Computed values

We ran HSEsol on an ultrathin sheet of WSeTe (remark: doubtful) and found that its VBM depth below vacuum is 5.7 eV.